{"compound": "diamond(111), with one H on each top C atom", "system": "C atom (in C2H5Zn; bonded to 3 H and C) of the adsorbed product of the step C-H* + ZnEt2 → C-ZnEt* + C2H6, coverage 1.14 per nm²", "method": "r2SCAN on r2SCAN+rVV10 geometries", "remark": "the product may have lower forms", "Bader atomic charge q(C) in the electronic ground state [e]": -0.01, "Q_Bader of C (final state, incl. core-hole charge) [e]": -1.08, "core-hole-induced increase in the adsorbate's Bader electron count (overestimates CT)": 0.18}
{"compound": "(1̄11)-oriented monoclinic HfO₂ with a hydroxylated surface holding 2.3 terminal OH, 2.3 bridged OH and 2.3 H₂O per square nanometre", "system": "C atom (in C8H26N4Zr; bonded to 3 H and N; one of 8 alike) of reacted Zr(NMe2)4 (turned into C8H26N4Zr (with H2 from the slab, on O)), adsorbed at a surface density of 0.76 × 10¹⁴ per cm²", "method": "r2SCAN on r2SCAN+rVV10 geometries", "remark": "other products may be lower", "Bader atomic charge q(C) in the electronic ground state [e]": 0.34, "Q_Bader of C (final state, incl. core-hole charge) [e]": -0.79, "core-hole-induced increase in the adsorbate's Bader electron count (overestimates CT)": 0.11, "range (max − min) of C 1s shifts over like atoms in the initial-state approximation [eV]": 0.54}
{"compound": "clean (111) surface of Cu₂O", "system": "C atom (bonded to H, 2 C and Ru, and to Cu of the surface; one of 2 alike) of intact adsorbed Ru(EtCp)2, adsorbed at a surface density of 0.81 × 10¹⁴ per cm²", "method": "r2SCAN on r2SCAN+rVV10 geometries", "remark": "another termination may be more stable; the surface is metastable, as it has a lower form", "Bader atomic charge q(C) in the electronic ground state [e]": -0.30, "Q_Bader of C (final state, incl. core-hole charge) [e]": -1.24, "core-hole-induced increase in the adsorbate's Bader electron count (overestimates CT)": 0.23}
{"compound": "surface-hydroxylated m-ZrO₂(1̄11) (4.5 OH_br/nm²)", "system": "C atom (bonded to 3 H and C) of intact adsorbed SiMe3(OEt), adsorbed at a surface density of 0.75 × 10¹⁴ per cm²", "method": "r2SCAN on r2SCAN+rVV10 geometries", "remark": "a bond of the surface opens", "Bader atomic charge q(C) in the electronic ground state [e]": 0.02, "Q_Bader of C (final state, incl. core-hole charge) [e]": -1.11, "core-hole-induced increase in the adsorbate's Bader electron count (overestimates CT)": 0.08}